First-principles data

compound  symmetry  method  ⟨dNN⟩ (Nb site, 8-fold coordination) [angstrom]
NbTa7  C2/m  r2SCAN  2.851